DFT results

zinc blende SiGe in F$\bar{4}$3m, Cr-on-Si substitution (Cr$_{\mathrm{Si}}$), an ordered alloy, charge 0, spin 1, about Td symmetry, nucleus: Cr with 4 Ge at 2.48 Å, part of the defect and with the most spin
functional: DD-PBE0 on HSE06 geometries
remark: transition-metal guests' couplings missed their lab check; may be spin-contaminated; the orbital term is left out, and may be large
isotropic ⁵³Cr hyperfine coupling a: 11.6 MHz
axial ⁵³Cr hyperfine coupling b (A∥ = a + 2b): 0.00 MHz

BN in F-43m, Cr on B's site, charge +1, spin 1, about Td symmetry, nucleus: Cr with 4 N at 1.77 Å, part of the defect and with the most spin
functional: DD-PBE0 on HSE06 geometries
remark: transition-metal guests' couplings missed their lab check; the orbital term is left out, and may be large
isotropic ⁵³Cr hyperfine coupling a: 14.4 MHz
axial ⁵³Cr hyperfine coupling b (A∥ = a + 2b): 0.00 MHz